First-principles data

HfN₆TaV₄ (P3m1), -0.8% (10-10) biaxial strain; SevenNet-0 (machine-learned potential); energy relative to the unstrained cell -5.643 meV/atom; mean in-plane stress, positive in tension -0.009 GPa
Y3ReB7 (Cmcm), -0.8% biaxial strain in the (001) plane; DFT (PBEsol); energy relative to the unstrained cell 1.968 meV/atom; mean in-plane stress, positive in tension -3.225 GPa